Computed values

DFT-PBEsol run on Au7Ge [Fm-3m] finished: energy of formation = 0.03 eV per atom
DFT-r2SCAN run on In4NPAs2 [P-4m2] finished: energy of formation = -0.19 eV per atom
DFT (LDA) run on K4HgP2 [R-3m], biaxially strained by -0.5% in the (11-20) plane finished: calculated smallest direct gap = 1.173 eV
DFT-r2SCAN run on Mo2TaNbAs6 [Cm], under 6 GPa pressure finished: density of states within about 0.2 eV of the Fermi level = 0.416 states/eV per atom
MACE-MPA-0 (machine-learned potential) run on K2MgCl2I2 [I4/mmm], under 1.5 GPa pressure finished: elastic constant C44 = 7.73 GPa, Poisson's ratio (Hill average) = 0.309, longitudinal speed of sound in a polycrystal = 3.550 km/s, transverse speed of sound in a polycrystal = 1.867 km/s, elastic Debye temperature = 197.7 K
DFT-HSE06 run on BaCu2TiS4 [I222] finished: lattice constant a = 6.048 Å, lattice constant b = 7.453 Å, lattice constant c = 8.201 Å, density = 3.958 g/cm³, mean distance to the nearest neighbour = 2.339 Å, shortest distance from S to its first shell of neighbours = 2.193 Å
DFT-PBEsol run on Zr4Cr2IrRh [P4/mmm] finished: density = 9.430 g/cm³, mean distance to the nearest neighbour = 2.785 Å, lattice constant a = 3.227 Å, lattice constant c = 12.92 Å, mean distance from the Zr site to its 14 nearest neighbours = 2.981 Å
DFT-r2SCAN run on NbW5Mo [Fmm2], (001)-plane biaxial strain: +2.25%, cell clamped out of plane finished: density of states within about 0.2 eV of the Fermi level = 0.403 states/eV per atom, mean in-plane stress, positive in tension = 13.34 GPa
DFT-HSE06 run on TaMo2Te6 [C2/m] finished: calculated band gap = 0.00 eV
r2SCAN+rVV10 run on NiN4H6O4 [C2/m], at 2 GPa finished: onset of strong absorption (10 per μm) = 2.615 eV, reflectance at 589 nm = 14.71 %, refractive index at 589 nm = 2.235, extinction coefficient at 589 nm = 0.128, refractive index at 193 nm = 0.614, extinction coefficient at 193 nm = 0.920
BLYP run on Ag9Al5Cd [R3] finished: calculated band gap = 0.00 eV
PBEsol+D3(BJ) run on C4H4O2 [P21] (remark: doubtful) finished: hole mass (harmonic mean over directions) = 2.973 m_e
DFT-r2SCAN run on Pb2CdTe3 [I4/mmm] finished: energy of formation = -0.45 eV per atom
vdW-DF run on YGaI2Cl2 [P-1], -1% biaxial strain in the (001) plane (remark: doubtful) finished: mean electron mass = 1.39 electron masses
rev-vdW-DF2 run on AlPSe [P21/m] finished: bulk modulus = 22 GPa
DFT-PBEsol run on Ag3NbS2Se2 [Cmm2] finished: lattice constant a = 8.295 Å, lattice constant b = 8.675 Å, lattice constant c = 6.002 Å, density = 4.910 g/cm³, mean distance to the nearest neighbour = 2.427 Å